First-principles data

lithiowodginite (Ta3LiO8), n-type carriers by r²SCAN + spin-orbit coupling -> 300 K Seebeck coefficient when doped to 1e+18 carriers per cubic centimeter -603 μV/K, 300 K Seebeck coefficient when doped to 1e+19 carriers per cubic centimeter -405 μV/K, 300 K Seebeck coefficient when doped to 1e+20 carriers per cubic centimeter -214 μV/K, 300 K Seebeck coefficient when doped to 1e+21 carriers per cubic centimeter -62 μV/K
hexagonal LaSeF (#194), hole transport by r²SCAN + spin-orbit coupling -> 600 K Seebeck coefficient when doped to 1e+18 carriers per cubic centimeter 619 μV/K, 600 K Seebeck coefficient when doped to 1e+19 carriers per cubic centimeter 422 μV/K, 600 K Seebeck coefficient when doped to 1e+20 carriers per cubic centimeter 232 μV/K, 600 K Seebeck coefficient when doped to 1e+21 carriers per cubic centimeter 85 μV/K
orthorhombic ErSCl (#59), hole transport by r²SCAN + spin-orbit coupling -> (S²σ/τ)_max at T = 300 K 8.2 ×10¹⁰ W/(m K² s), (S²σ/τ)_max at T = 600 K 23 ×10¹⁰ W/(m K² s), (S²σ/τ)_max at T = 900 K 39 ×10¹⁰ W/(m K² s)
LiNbO3-type ZnTiO3 (R3c) by r²SCAN -> E_hull 35 meV atom⁻¹, cohesive energy (E_coh) 5.56 eV/atom, mass per unit volume 5.22 g/cm^3 [expt.: ZnTiO3 (R-3): density = 5.16 g/cm³]